First-principles data

ωB97M-V//PBE0-D3(BJ) run on gas-phase reaction Sn(NEtMe)4 → SnH(NEtMe)3 + MeN=CHMe (remark: not checked against measurements) finished: reaction enthalpy at 298 K = 80.0 kJ mol⁻¹, Gibbs free energy of reaction at 298 K and 1 bar = 25 kJ mol⁻¹, Gibbs free energy of reaction at 500 K and 1 bar = -15 kJ mol⁻¹, Gibbs free energy of reaction at 700 K and 1 bar = -55 kJ mol⁻¹
r2SCAN-D4//PBE0-D3(BJ) run on the gas-phase reaction MoHCl4 → MoCl3 + HCl (remark: not checked against measurements) finished: reaction enthalpy at 298 K = 66.5 kJ mol⁻¹